Computed values

* Ra₂Sr₄NiPdO₁₀ (C2/m, monoclinic): DFT (PBEsol) formation energy referenced to the Immm phases of RaSr₂PdO₅ and RaSr₂NiO₅ -0.624 meV per atom